First-principles data

r²SCAN predicts that a Ga atom (bonded to 4 O; 3.40 Å from the defect) at interstitial H (charge -1; as H on metal; nearest metals Ga at 1.6 Å, In at 2.3 Å, Zn at 2.7 Å, Ga at 3.0 Å and Ga at 3.0 Å) in underdense amorphous InGaZnO₄ of density 4.75 g/cm³ (remark: such values missed their lab check; a learned potential made the glass; usually not the lowest form at this charge; includes a lasting rearrangement of the glass) has a ⁷¹Ga quadrupole coupling C_Q (eQV_zz/h) of 25.2 MHz and an electric-field-gradient (EFG) asymmetry η of 0.19.
HSE06 on r2SCAN geometries gives a Ga atom (bonded to 5 O; 3.48 Å from the defect) at an O vacancy holding two H (charge 0; as two H on metals; the missing O was bonded to 1 Ga and 3 Zn; nearest metals Ga at 1.8 Å, Zn at 2.0 Å, Zn at 2.2 Å, Zn at 2.2 Å and Ga at 3.0 Å) in amorphous mixed oxide of indium, gallium and zinc in the atomic proportions 1:3:2 (remark: such values missed their lab check; a learned potential made the glass) a ⁷¹Ga quadrupole coupling C_Q (eQV_zz/h) of -21.2 MHz.
LAK on r2SCAN geometries gives a Ga atom (neighbours O at 1.86, 1.88, 2.05 and 2.15 Å; H at 1.64 Å; nearest metal Ga at 3.07 Å; 1.64 Å from the defect) at an O vacancy holding one H (charge +1; as H on metal; the missing O was bonded to 3 Ga; nearest metals Ga at 1.8 Å, Ga at 1.8 Å, Ga at 2.6 Å, Ga at 3.1 Å and Ga at 3.4 Å) in glassy Ga₂O₃ (remark: such values missed their lab check; a learned potential made the glass) a ⁷¹Ga quadrupole coupling C_Q (eQV_zz/h) of 15.5 MHz and an electric-field-gradient (EFG) asymmetry η of 0.86.